With r2SCAN+D3(BJ), we obtain for a neutral H self-interstitial in PH$_{4}$Br [P4/nmm] (48-atom supercell) a largest shift of a host atom of 0.224 Å.

With r²SCAN, we obtain for a neutral Mg interstitial in MgYSn2 [I-42m] (32-atom cell) a largest shift of a host atom of 0.511 Å.